Simulation summary

Task: estimate the DFT-r2SCAN result for Cd4O5Pb [I4/m].
Answer: energy separation between the two highest valence bands 1.47 eV

Q: What does r2SCAN+rVV10 give for C16H12F3NO2 [P-1]?
A: The energy separation between the two highest valence bands is 0.08 eV.

Task: estimate the DFT-r2SCAN result for alpha′-Ga2S3 [Cc].
Answer: energy separation between the two highest valence bands 0.14 eV

Task: estimate the DFT-r2SCAN result for BaO6PV [P2_1/c].
Answer: energy separation between the two highest valence bands 0.00 eV

Task: estimate the r2SCAN+rVV10 result for C11H8AuCl2N [Cc].
Answer: energy separation between the two highest valence bands 0.00 eV

Q: What does r2SCAN+rVV10 give for Ag2Sn3Se4 [C2/m]?
A: The energy separation between the two highest valence bands is 0.46 eV.

Task: estimate the r2SCAN+rVV10 result for Cs3HClF [P21/m].
Answer: energy separation between the two highest valence bands 0.00 eV

Q: What does DFT-r2SCAN give for In3Na3S8Sn [R-3m]?
A: The energy separation between the two highest valence bands is 0.00 eV.

Task: estimate the DFT-r2SCAN result for HP-Bi2O3.
Answer: energy separation between the two highest valence bands 0.00 eV

Task: estimate the DFT-r2SCAN result for Ge6N11Y3 [P4bm].
Answer: energy separation between the two highest valence bands 0.00 eV

Task: estimate the DFT-r2SCAN result for CuLi3S6Zr2 [C2/m].
Answer: energy separation between the two highest valence bands 0.25 eV

Task: estimate the DFT-r2SCAN result for ordered Ba1.5Sr0.5Sn [Ibam].
Answer: energy separation between the two highest valence bands 0.00 eV

Q: What does r2SCAN+rVV10 give for ClF5GeO2 [C222_1]?
A: The energy separation between the two highest valence bands is 0.00 eV.

Task: estimate the DFT-r2SCAN result for AgCuGa2Se4 [I-4].
Answer: energy separation between the two highest valence bands 0.08 eV

Task: estimate the r2SCAN+rVV10 result for C2H2N4O3 [P2_1/c].
Answer: energy separation between the two highest valence bands 0.00 eV

Task: estimate the r2SCAN+rVV10 result for AgCl8Na2Pa [P2/m].
Answer: energy separation between the two highest valence bands 0.54 eV

Q: What does r2SCAN+rVV10 give for Ag2I4Zn [I-42m]?
A: The energy separation between the two highest valence bands is 0.00 eV.

Q: What does r2SCAN+rVV10 give for Ag2CeRb2Te4 [C2/m]?
A: The energy separation between the two highest valence bands is 0.29 eV.

Task: estimate the r2SCAN+rVV10 result for F4O2RbTc [P-42_1m].
Answer: energy separation between the two highest valence bands 0.00 eV

Task: estimate the DFT-r2SCAN result for AuPt2S4 [P2/m].
Answer: energy separation between the two highest valence bands 0.36 eV

Task: estimate the r2SCAN+rVV10 result for Cl3HgK [C2/m].
Answer: energy separation between the two highest valence bands 0.10 eV

Task: estimate the DFT-r2SCAN result for Cu3La3Sb4 [I-43d].
Answer: energy separation between the two highest valence bands 0.00 eV

Task: estimate the DFT-r2SCAN result for MgO8Pb2Te [Cmmm].
Answer: energy separation between the two highest valence bands 0.38 eV

Task: estimate the DFT-r2SCAN result for F6Rb3Y [Fm-3m].
Answer: energy separation between the two highest valence bands 0.00 eV